First-principles data

YbPd3B [Pm-3m] by r²SCAN -> L* value 78, a* value -8, b* 4, CIELAB chroma 9